First-principles data

When Ge2H6HgP6Si20 (#148) is calculated with HSE, the calculated least direct gap is 2.25 eV.

We ran HSE on GaRh3S6 (#4) and found that its calculated least direct gap is 1.49 eV, its density is 5.95 g/cm³ and its energy above competing phases is 70 meV/atom.

We ran HSE on Ga4O8Sn (#12) and found that its lattice thermal conductivity in its best direction at 300 K by the Boltzmann equation in HSE06 is 19.43 W/(m K).

When Na6MnO4 (P63mc) is calculated with r²SCAN, the calculated band gap is 0.73 eV.